DFT results

RP-type layered perovskite Ca<sub>3</sub>Hf<sub>2</sub>O<sub>7</sub>, under stress-free conditions / r²SCAN+rVV10 (remark: not checked against measurements) / energy relative to 2 perovskite CaHfO3 + 1 rock-salt CaO 295.9 meV per formula unit
gas-phase reaction WO2Cl2 → WOCl2 + O / a collision-limit estimate on ωB97M-V//PBE0-D3(BJ) (remark: not checked against measurements; unsure, as CCSD(T) disagrees; a ground state's spin is unsure) / log10 k<sub>∞</sub> (s⁻¹), upper bound, 200 °C -54.0 / log10 k<sub>∞</sub> (s⁻¹), upper bound, 300 °C -41.4 / log10 k<sub>∞</sub> (s⁻¹), upper bound, 400 °C -32.6
diamond cubic Si (space group Fd-3m), Fe on Si's site, charge -1, 1 unpaired electron, no free-carrier scattering, 1e20 defects/cm³ / PBEsol (partly with r²SCAN force constants) + T-matrix and Boltzmann transport (remark: the same calculation in r2SCAN missed its lab check on dopants that give free carriers; leaves out scattering by the defect's spin or reorientation; rough, as its electronic state depends on the k-points) / phonon heat conductivity at a temperature of 200 K 53.6 W/m·K / phonon heat conductivity at a temperature of 400 K 34.4 W/m·K / phonon heat conductivity at a temperature of 600 K 25.6 W/m·K
one Ar atom on free-standing monolayer h-BN with a six-atom hole (one ring) whose 6 rim atoms each carry one H / r²SCAN+rVV10 / change in zero-point energy on going from the free gas to the transition state for passing through 0.026 eV
elemental ruthenium, V<sub>Ru</sub>-mediated Ge<sub>Ru</sub> diffusion, path: the lowest for long-range travel / PBEsol (remark: a rival form or path lies close; this method missed its lab check) / migration energy E<sub>m</sub> at ΔV/V<sub>0</sub> = -1.5% (hydrostatic) 2.195 eV / migration energy E<sub>m</sub> at ΔV/V<sub>0</sub> = +1.5% (hydrostatic) 2.062 eV / migration energy at -2% biaxial strain in the (001) plane 2.272 eV / migration energy at +2% biaxial strain in the (001) plane 1.943 eV / migration energy at -1% strain under uniaxial stress along [100], most favorable orientation 2.073 eV / migration energy at +1% strain under uniaxial stress along [100], most favorable orientation 2.060 eV
clean (111) surface of platinum, one impact of a neutral 4 eV Xe atom, θ<sub>i</sub> = 45° from the normal, impact parameters b<sub>1</sub> = 0.92 Å and b<sub>2</sub> = 1.05 Å (both top-layer Pt), T<sub>s</sub> = 0 K, at F<sub>max</sub> on the projectile / r²SCAN molecular dynamics (remark: one trajectory, not a mean) / F<sub>projectile</sub> 8.4 eV/Å / projectile distance to the closest platinum atom 2.24 Å / projectile depth coordinate measured from the host's highest atom (positive into the solid) -2.06 Å / projectile kinetic energy 1.50 eV
bare (100) face of TiN, reaction Ru(dmbd)(CO)3 → Ru(dmbd)(CO)2* + CO* (Ru(dmbd)(CO)3 = tricarbonyl(2,3-dimethylbutadiene)ruthenium) at a full inhibitor layer of ethanol (bound by EtOH → C2H5O* + ½ H2; 6.7 per nm²), less one molecule per cell,, in-plane cell area 1.78 nm² / optB88-vdW//r²SCAN+rVV10 (remark: not checked against measurements; its electronic state is in doubt) / activation barrier relative to the adsorbed state 1.95 eV
PbNbS2 (space group P63/mmc), r2SCAN structure / HSE06 / average Fermi velocity 9.93 ×10⁵ m/s
an isolated pair of neutral B and N atoms, lowest electronic state found, relative to the separate atoms / scalar-relativistic LDA (remark: not checked against measurements) / interaction potential at an internuclear distance of 0.6 Å 64.38 eV / interaction potential at an internuclear distance of 0.7 Å 33.73 eV / interaction potential at an internuclear distance of 0.8 Å 15.19 eV / interaction potential at an internuclear distance of 0.9 Å 4.336 eV / interaction potential at an internuclear distance of 1 Å -1.624 eV / interaction potential at an internuclear distance of 1.1 Å -4.549 eV
ZrN (space group Fm-3m), interstitial Zn / PBEsol on r²SCAN geometries (remark: not checked against measurements; it pushes an atom of N off its site) / dissolution energy of Zn, referenced to bulk Zn 8.12 eV
clean distorted cubic TaN(100) surface with an adsorbed Mo_5 cluster, no chemical reaction with the support / PBEsol (remark: the same calculation in r2SCAN+rVV10 missed its lab check; rests on an intact structure that is metastable against reacting with the surface; a soft, vacancy-free slab, unlike the real crystal) / energy of the heaped or upright form less the flat-lying form -0.28 eV
amorphous In-Ga-Zn oxide (In:Ga:Zn = 1:3:2), O atom (bonded to 2 Ga and 1 Zn; 3.45 Å from the defect) at an O vacancy (charge +2; the missing O was bonded to 1 Ga and 2 Zn; nearest metals Zn at 2.4 Å, Zn at 2.6 Å, Ga at 2.8 Å, Ga at 3.4 Å and Ga at 3.4 Å) / HSE06 on r²SCAN geometries (remark: such values missed their lab check; a learned potential made the glass) / electric quadrupole coupling constant C_Q of the O-17 nucleus 6.60 MHz